Calculated properties

PBE0-D3(BJ) run on gas-phase reaction IrF4 → IrF3 + F finished: Ir-F distance to the leaving ligand in the reactant = 1.830 Å, total Wiberg-Mayer bond order to the leaving ligand = 0.74, relaxed force constant of the bond that breaks = 524 N/m, Bader charge on the leaving ligand in the reactant = -0.53 e, electronic dissociation energy to unrelaxed fragments = 409 kJ/mol
PBE0-D3(BJ) run on the gas-phase reaction IrF5 → IrF4 + F finished: Ir-F distance to the leaving ligand in the reactant = 1.877 Å, total Wiberg-Mayer bond order to the leaving ligand = 0.61, relaxed force constant of the bond that breaks = 464 N/m, Bader charge on the leaving ligand in the reactant = -0.55 e, electronic dissociation energy to unrelaxed fragments = 383 kJ/mol